Computed values

crystal, space group, functional, remark, ΔE_f [eV atom⁻¹]
MgCd2S3, Cmc21, rVV10, doubtful: it includes the strain energy of another functional's geometry, -1.00
LaBiTe, "Pnma, orthorhombic", r²SCAN+SOC, -, -1.36
FePdNi₃, "P1̄, triclinic", PET-OMat-S (machine-learned potential), -, -0.03
ThPtIn, "P6̄2m, hexagonal", r²SCAN+SOC, doubtful: it includes the strain energy of another functional's geometry, -1.09